With DFT (r2SCAN), we obtain for V9O17 (P-1) (-0.75% biaxial strain in the (001) plane) a spin polarization ratio near the Fermi energy of 99.74 % and an average in-plane normal stress (+ tensile, − compressive) of -3.330 GPa.